DFT results

compound & method & remark & result \\
\hline
molecular O$_2$ trapped interstitially in an amorphous In/Ga/Zn oxide, In:Ga:Zn = 2:1:1 & r²SCAN & a learned potential made the glass; not checked against measurements, and a related check on crystals missed & σ[ε(0/-1)] across void-adjacent sites 0.28 eV \\
molecular O$_2$ trapped interstitially in an amorphous In/Ga/Zn oxide, In:Ga:Zn = 1:4:1 & HSE06 (relaxed in HSE06) & a learned potential made the glass; not checked against measurements, and a related check on crystals missed & σ[ε(0/-2)] across void-adjacent sites 0.22 eV; σ[ε(0/-1)] across void-adjacent sites 0.35 eV; σ[ε(-1/-2)] across void-adjacent sites 0.28 eV \\
an interstitial O2 molecule in amorphous In-Ga-Zn oxide (In:Ga:Zn = 3:1:1) & r²SCAN & a learned potential made the glass; not checked against measurements, and a related check on crystals missed & σ[ε(0/-2)] across void-adjacent sites 0.14 eV; σ[ε(-1/-2)] across void-adjacent sites 0.18 eV \\